Computed values

Task: estimate the HISS result for TaW$_{3}$ (No. 71) (+1% biaxial strain in the (001) plane).
Answer: volume 16 Å³/atom